First-principles data

With r²SCAN+rVV10, we obtain for BaAu2SbAs (space group P2_1/m) an unscreened free-electron (Drude) plasma energy of 3.73 eV, a smallest principal Drude plasma energy ħω_p of 2.50 eV, an energy of the lowest plasmon mode of 11.70 eV, a solar absorptance of an opaque sample of 48 %, a T_lum (film thickness 10 nm) of 35 % and a width of the energy range where the principal components of Re ε differ in sign of 0.00 eV.
Calculations on PtCu4Au (space group Pmmm) with r²SCAN yield an unscreened free-electron (Drude) plasma energy of 6.38 eV, a smallest principal Drude plasma energy ħω_p of 6.30 eV, a −ε′/ε″ (633 nm) of 0.59, a solar absorptance of an opaque sample of 29 %, a T_lum (film thickness 10 nm) of 28 % and a width of the energy range where the principal components of Re ε differ in sign of 0.00 eV.
Calculations on Ca3PdIn3Ge2 (space group P-62m) with r²SCAN yield an unscreened free-electron (Drude) plasma energy of 3.25 eV, a smallest principal Drude plasma energy ħω_p of 3.14 eV, an energy of the lowest plasmon mode of 12.56 eV, a solar absorptance of an opaque sample of 45 %, a T_lum (film thickness 10 nm) of 19 % and a width of the energy range where the principal components of Re ε differ in sign of 0.00 eV.
With r²SCAN, we obtain for Li4Ag4Al (space group I4/mmm) an unscreened free-electron (Drude) plasma energy of 6.12 eV, a smallest principal Drude plasma energy ħω_p of 5.98 eV, an energy of the lowest plasmon mode of 8.66 eV, a −ε′/ε″ (633 nm) of 2.0, a solar absorptance of an opaque sample of 20 % and a T_lum (film thickness 10 nm) of 39 %.
Calculations on Ga5Al2 (space group P4/mbm) with r²SCAN yield an unscreened free-electron (Drude) plasma energy of 9.20 eV, an energy of the lowest plasmon mode of 14.29 eV, a −ε′/ε″ (633 nm) of 2.5, a solar absorptance of an opaque sample of 9 %, a T_lum (film thickness 10 nm) of 9 % and a width of the energy range where the principal components of Re ε differ in sign of 0.00 eV.
With r²SCAN, we obtain for CaAg2Sn3 (space group Immm) an unscreened free-electron (Drude) plasma energy of 4.65 eV, a smallest principal Drude plasma energy ħω_p of 3.44 eV, an energy of the lowest plasmon mode of 11.92 eV, a −ε′/ε″ (633 nm) of 0.89, a solar absorptance of an opaque sample of 28 % and a T_lum (film thickness 10 nm) of 26 %.
Calculations on Ca8Cu2In (space group C2/m) with r²SCAN yield an unscreened free-electron (Drude) plasma energy of 2.36 eV, a smallest principal Drude plasma energy ħω_p of 2.16 eV, an energy of the lowest plasmon mode of 9.60 eV, a −ε′/ε″ (633 nm) of 0.84, a solar absorptance of an opaque sample of 34 % and a T_lum (film thickness 10 nm) of 45 %.
With r²SCAN, we obtain for Zr6Si2P (space group P-62m) an unscreened free-electron (Drude) plasma energy of 2.39 eV, a smallest principal Drude plasma energy ħω_p of 1.68 eV, an energy of the lowest plasmon mode of 17.61 eV, a −ε′/ε″ (633 nm) of 0.23, a solar absorptance of an opaque sample of 44 % and a T_lum (film thickness 10 nm) of 28 %.
Calculations on CsPtUO6 (space group Imma) with r²SCAN yield an unscreened free-electron (Drude) plasma energy of 1.50 eV, a smallest principal Drude plasma energy ħω_p of 1.01 eV, an energy of the lowest plasmon mode of 0.95 eV, a transparency window width above the plasmon energy of 0.00 eV, a solar absorptance of an opaque sample of 80 % and a T_lum (film thickness 10 nm) of 80 %.
With r²SCAN, we obtain for Pt4AgZn5 (space group P4/mmm) an unscreened free-electron (Drude) plasma energy of 7.04 eV, a smallest principal Drude plasma energy ħω_p of 6.53 eV, a −ε′/ε″ (633 nm) of 0.58, a solar absorptance of an opaque sample of 32 %, a T_lum (film thickness 10 nm) of 34 % and a width of the energy range where the principal components of Re ε differ in sign of 0.00 eV.
Calculations on Ca2Ir3Ga (space group R-3m) with r²SCAN yield an unscreened free-electron (Drude) plasma energy of 3.46 eV, a smallest principal Drude plasma energy ħω_p of 3.13 eV, an energy of the lowest plasmon mode of 11.54 eV, a −ε′/ε″ (633 nm) of 0.34, a solar absorptance of an opaque sample of 36 % and a T_lum (film thickness 10 nm) of 22 %.
With r²SCAN, we obtain for Ca2Ni4GaSi3 (space group P-4m2) an unscreened free-electron (Drude) plasma energy of 4.82 eV, a smallest principal Drude plasma energy ħω_p of 3.98 eV, an energy of the lowest plasmon mode of 16.09 eV, a −ε′/ε″ (633 nm) of 0.46, a solar absorptance of an opaque sample of 34 % and a T_lum (film thickness 10 nm) of 35 %.
With r²SCAN, we obtain for Sr2Au2Sn (space group C2/c) an unscreened free-electron (Drude) plasma energy of 2.57 eV, a smallest principal Drude plasma energy ħω_p of 1.78 eV, an energy of the lowest plasmon mode of 9.73 eV, a −ε′/ε″ (633 nm) of 0.47, a solar absorptance of an opaque sample of 40 % and a T_lum (film thickness 10 nm) of 35 %.
Calculations on Hf2Ru5ZnB2 (space group P4/mbm) with r²SCAN yield an unscreened free-electron (Drude) plasma energy of 3.60 eV, a smallest principal Drude plasma energy ħω_p of 2.92 eV, an energy of the lowest plasmon mode of 15.01 eV, a solar absorptance of an opaque sample of 46 %, a T_lum (film thickness 10 nm) of 26 % and a width of the energy range where the principal components of Re ε differ in sign of 0.00 eV.
Calculations on V4CuAuC2 (space group P-6m2) with r²SCAN yield an unscreened free-electron (Drude) plasma energy of 4.00 eV, a smallest principal Drude plasma energy ħω_p of 3.81 eV, an energy of the lowest plasmon mode of 12.39 eV, a −ε′/ε″ (633 nm) of 0.06, a solar absorptance of an opaque sample of 40 % and a T_lum (film thickness 10 nm) of 18 %.
Calculations on ScAg6Zn5 (space group Cmmm) with r²SCAN yield an unscreened free-electron (Drude) plasma energy of 5.15 eV, a smallest principal Drude plasma energy ħω_p of 4.60 eV, an energy of the lowest plasmon mode of 10.70 eV, a −ε′/ε″ (633 nm) of 0.72, a solar absorptance of an opaque sample of 27 % and a T_lum (film thickness 10 nm) of 21 %.